DFT results

Q: What does harmonic transition-state theory on rev-vdW-DF2 give for chlorine abstraction from adsorbed Al(CH3CH(CH2)CH3)2Cl by the aluminum/ruthenium-terminated (110) face of RuAl to leave Al(CH3CH(CH2)CH3)2 and Cl on the surface (remark: this method missed its lab check on barriers)?
A: The log10 of the rate constant of the forward reaction in s⁻¹ at 200 °C is 9.6, the log10 of the rate constant of the forward reaction in s⁻¹ at 300 °C is 10.2, the log10 of the rate constant of the forward reaction in s⁻¹ at 400 °C is 10.6, the log10 of the backward rate constant in site⁻¹ s⁻¹ at 300 °C and unit coverages is 10.9 and the log₁₀ of the surface reaction probability per collision from the gas phase at 300 °C is 0.0.

Q: What does harmonic transition-state theory on optB88-vdW//rev-vdW-DF2 give for the reaction SiCl4* → SiCl3* + Cl* on Si-terminated MnP-type RhSi(011) (axes b < a < c) precovered with 12.6 Si per nm² (supercell area of 1.58 nm²) (remark: the same calculation in rev-vdW-DF2 missed its lab check on clean surfaces' barriers; the search may have missed a lower arrangement of the layer; the saddle is mainly another motion than the bond's breaking; may be too fast, as any rise to the separated fragments isn't counted)?
A: The log10 of the rate constant of the forward reaction in s⁻¹ at 200 °C is 7.2, the log10 of the rate constant of the forward reaction in s⁻¹ at 300 °C is 8.1, the log10 of the rate constant of the forward reaction in s⁻¹ at 400 °C is 8.7 and the log₁₀ of the surface reaction probability per collision from the gas phase at 300 °C is -3.0.

Task: estimate the harmonic transition-state theory on optB88-vdW//rev-vdW-DF2 result for CH3NC(CH3)(O)O(a) → CH3NC(CH3)O(a) + O(a) on the Cu(111) facet (remark: the same calculation in rev-vdW-DF2 missed its lab check on barriers).
Answer: log10 of the rate constant of the forward reaction in s⁻¹ at 200 °C 11.4, log10 of the rate constant of the forward reaction in s⁻¹ at 300 °C 11.7, log10 of the rate constant of the forward reaction in s⁻¹ at 400 °C 11.9 and log10 of the backward rate constant in site⁻¹ s⁻¹ at 300 °C and unit coverages 0.0

Q: What does harmonic transition-state theory on RPBE//rev-vdW-DF2 give for HCOOH(ads) → HCOO(ads) + H(ads) on Mo(110) at a (CH3)3CN precoverage of 2.9 nm⁻² (supercell area of 1.75 nm²) (remark: the reactant is unbound in this method, so this means little)?
A: The log10 of the rate constant of the forward reaction in s⁻¹ at 200 °C is 10.2, the log10 of the rate constant of the forward reaction in s⁻¹ at 300 °C is 10.7 and the log10 of the rate constant of the forward reaction in s⁻¹ at 400 °C is 11.1.